Simulation summary

Q: What does HSE06 give for the (012) face of As1 Sb1 Se3 (P2_1/m, no. 11) (terminated by a half-occupied layer of Se over As, from the bulk band edges)?
A: The ionization potential is 5.65 eV.

Task: estimate the HSE06 result for the (001) face of Mo1 N3 Y1 (C2/c, no. 15) (terminated by N over 2 N, from the bulk band edges).
Answer: ionization potential 7.29 eV

Q: What does HSE06 give for the (110) surface of V2SiO4 (Pnma) (ending in 2 O over SiO, from the bulk band edges)?
A: The ionization potential is 5.29 eV.

Task: estimate the HSE06 result for the (111) face of Gd1 La7 O12 (I2_12_12_1, no. 24) (terminated by O over 2 O, from the bulk band edges).
Answer: ionization potential 6.00 eV